DFT results

cubic In2O3, complex formed by a substitutional N impurity at the O site and an In-site vacancy (NO–VIn), charge +1, spin 1/2, on the In site with 6 O at a mean 2.19 Å, about C1 symmetry, nucleus: In with 5 O at 2.08 to 2.22 Å, 3.43 Å from the atom with the most spin / HSE06 (remark: this charge is never the stable one; the sign means little, as η is near 1) / quadrupole coupling eQVzz/h of ¹¹⁵In: 145 MHz / field-gradient asymmetry η: 0.93